DFT results

With SevenNet-0 (machine-learned potential), we obtain for ordered MnAlSi$_{0.5}$Ge$_{0.5}$ (P4mm) (1 + 1 superlattice) a bulk modulus of 118 GPa. With PET-MAD-S 1.6 (machine-learned potential), we obtain for MoWB4 (P-6m2) (2 + 2 superlattice) a bulk modulus of 262 GPa.